Computed values

Crystal  Space group  Method  Result
Co4PtGa5  P4/mmm  r2SCAN + SOC  MCA constant -0.16 MJ/m³; magnetocrystalline anisotropy energy -0.030 meV per magnetic atom
Ca3Fe2O5Br2  I4/mmm  r2SCAN + SOC  MCA constant -0.30 MJ/m³; magnetocrystalline anisotropy energy -0.18 meV per magnetic atom
Li3MnRhO6  C2  r2SCAN + SOC  MCA constant 2.90 MJ/m³; magnetocrystalline anisotropy energy 0.95 meV per magnetic atom
TaCoIr  C2/m  r2SCAN + SOC  MCA constant 0.82 MJ/m³; magnetocrystalline anisotropy energy 0.22 meV per magnetic atom; anisotropy field 5.6 T; magnetic hardness parameter κ 2.75; upper limit of the energy product 27 kJ/m³
V6CoRu5  Immm  r2SCAN + SOC  MCA constant 0.059 MJ/m³; magnetocrystalline anisotropy energy 0.0084 meV per magnetic atom; anisotropy field 0.34 T; magnetic hardness parameter κ 0.63; upper limit of the energy product 37 kJ/m³
Ta2Nb5Co6  R-3m  r2SCAN + SOC  MCA constant 1.15 MJ/m³; magnetocrystalline anisotropy energy 0.22 meV per magnetic atom
Cr2Fe5SiB2  P4/mbm  r2SCAN + SOC  MCA constant 0.035 MJ/m³; magnetocrystalline anisotropy energy 0.0037 meV per magnetic atom
Mn2Au6Ga  P4_2/mnm  r2SCAN + SOC  MCA constant -0.091 MJ/m³; magnetocrystalline anisotropy energy -0.043 meV per magnetic atom
Fe7Ge3  C2/m  r2SCAN + SOC  MCA constant 0.37 MJ/m³; anisotropy field 0.54 T
C12H8MnN10  P-1  r2SCAN + SOC  MCA constant 0.0085 MJ/m³; magnetocrystalline anisotropy energy 0.019 meV per magnetic atom
Hf3Cr2Mn7  R-3m  r2SCAN + SOC  MCA constant 1.23 MJ/m³; magnetocrystalline anisotropy energy 0.16 meV per magnetic atom
Ti3TaCo4  R-3m  r2SCAN + SOC  MCA constant 0.70 MJ/m³; magnetocrystalline anisotropy energy 0.12 meV per magnetic atom; anisotropy field 3.6 T; magnetic hardness parameter κ 1.91; upper limit of the energy product 48 kJ/m³
Ni8PtGe2  Immm  r2SCAN + SOC  MCA constant 0.20 MJ/m³; magnetocrystalline anisotropy energy 0.055 meV per magnetic atom
Co2Rh  Cm  r2SCAN + SOC  MCA constant 0.59 MJ/m³
Nb2Co3Pt2  C2/m  r2SCAN + SOC  MCA constant 0.55 MJ/m³; magnetocrystalline anisotropy energy 0.11 meV per magnetic atom; anisotropy field 4.1 T; magnetic hardness parameter κ 2.47; upper limit of the energy product 22 kJ/m³
VCo9Al2  P4/mmm  r2SCAN + SOC  MCA constant 0.36 MJ/m³; magnetocrystalline anisotropy energy 0.030 meV per magnetic atom; anisotropy field 0.92 T; magnetic hardness parameter κ 0.69; upper limit of the energy product 188 kJ/m³
Hf2Co3Ga  P6_3/mmc  r2SCAN + SOC  MCA constant -2.09 MJ/m³; magnetocrystalline anisotropy energy -0.37 meV per magnetic atom
SrFeIO6  P312  r2SCAN + SOC  MCA constant 0.058 MJ/m³; magnetocrystalline anisotropy energy 0.045 meV per magnetic atom
Co3Ni  Pmm2  r2SCAN + SOC  MCA constant 0.44 MJ/m³; magnetocrystalline anisotropy energy 0.029 meV per magnetic atom; anisotropy field 0.66 T; magnetic hardness parameter κ 0.44; upper limit of the energy product 539 kJ/m³
Mn2Ni4GaAl  P4/mmm  r2SCAN + SOC  MCA constant -0.31 MJ/m³; magnetocrystalline anisotropy energy -0.030 meV per magnetic atom
FeZr3F15  R-3c  r2SCAN + SOC  MCA constant -0.0051 MJ/m³; magnetocrystalline anisotropy energy -0.0072 meV per magnetic atom
MoCr2Pd9  P4/mmm  r2SCAN + SOC  MCA constant -0.094 MJ/m³; magnetocrystalline anisotropy energy -0.052 meV per magnetic atom
Zr3Fe2Ir  P4/mmm  r2SCAN + SOC  MCA constant -0.38 MJ/m³; magnetocrystalline anisotropy energy -0.12 meV per magnetic atom; net spin magnetization 0.16 T
YMn2Al9  P6/mmm  r2SCAN + SOC  MCA constant 0.042 MJ/m³; magnetocrystalline anisotropy energy 0.026 meV per magnetic atom